Within detailed balance with unit sticking on rev-vdW-DF2, Al(N(CH3)2)(CH3)2 adsorbed on Mo(321) (remark: this method missed its lab check on binding energies; some starts fell apart, so it may be short-lived) is found to have a common logarithm of the desorption rate coefficient k<sub>des</sub> in s⁻¹ at 200 °C of -12.4, a common logarithm of the desorption rate coefficient k<sub>des</sub> in s⁻¹ at 300 °C of -6.9 and a common logarithm of the desorption rate coefficient k<sub>des</sub> in s⁻¹ at 400 °C of -3.1. Al(hfac)(CH3)2 adsorbed on Ru(0001) (hfac: hexafluoroacetylacetonate) was studied in detailed balance with unit sticking on r2SCAN+rVV10//rev-vdW-DF2 (remark: the same calculation in rev-vdW-DF2 missed its lab check on binding energies; some starts fell apart, so it may be short-lived), where its common logarithm of the desorption rate coefficient k<sub>des</sub> in s⁻¹ at 200 °C equals -16.4, its common logarithm of the desorption rate coefficient k<sub>des</sub> in s⁻¹ at 300 °C equals -9.8 and its common logarithm of the desorption rate coefficient k<sub>des</sub> in s⁻¹ at 400 °C equals -5.3.